Crystal; Symmetry; Functional; Result
LiH2PO4; Pna21; r²SCAN; "electron mass parallel to the a-axis 0.55 m_0; conduction-band effective mass along b 0.56 m_0; effective mass of electrons along the crystallographic c axis 0.58 m_0"
Rb3V3O8; P-3m1; r2SCAN+U; electron eff. mass (ab plane) 37 m_0
KNO2 (potassium nitrite); #14; r²SCAN; "electron m* at 5° relative to the a axis 3.8 m_0; me* (5° from c*) 11 m_0; conduction-band effective mass along b 17 m_0"
Rb2NaIrBr6; P-3m1; r2SCAN+rVV10; "electron eff. mass (ab plane) 0.71 m_0; effective mass of electrons along the crystallographic c axis 9.2 m_0"
Ni7UO2(BO4)2(BO3)2; #58; r2SCAN+U; electron mass parallel to the a-axis 13 m_0
Ba2NpMoO6; I4/m; r2SCAN+U; electron eff. mass (ab plane) 3.7 m_0
Li3BaTcN3; #148; r²SCAN; "electron eff. mass (ab plane) 1.4 m_0; effective mass of electrons along the crystallographic c axis 1.8 m_0"
Sr2BrClF2; #99; r²SCAN; "electron eff. mass (ab plane) 0.45 m_0; effective mass of electrons along the crystallographic c axis 0.93 m_0"
Cs2SrI2Cl2; #139; r2SCAN+rVV10; "electron eff. mass (ab plane) 0.36 m_0; effective mass of electrons along the crystallographic c axis 0.37 m_0"
MgMnF5; #14; r2SCAN+U; electron mass parallel to the a-axis 5.4 m_0
Fe15O16; #12; r2SCAN+U; "conduction-band effective mass along b 7.2 m_0; electron m* at 5° relative to the a axis 10 m_0; me* (5° from c*) 16 m_0"
HoYCBr2; #156; r2SCAN+rVV10; "electron eff. mass (ab plane) 0.36 m_0; effective mass of electrons along the crystallographic c axis 2.4 m_0"
C9H8INO2S; #2; r2SCAN+rVV10; "electron m* at 3° relative to the a axis 1.7 m_0; me* (6° from c*) 17 m_0"
AsSe (arsenic monoselenide); #19; r2SCAN+rVV10; "conduction-band effective mass along b 0.32 m_0; effective mass of electrons along the crystallographic c axis 0.83 m_0; electron mass parallel to the a-axis 0.87 m_0"
NaMnP2O7; #4; r2SCAN+U; "electron m* at 4° relative to the a axis 8.2 m_0; conduction-band effective mass along b 12 m_0"
K2HgGeO4; I-4; r²SCAN; "electron eff. mass (ab plane) 0.46 m_0; effective mass of electrons along the crystallographic c axis 0.47 m_0"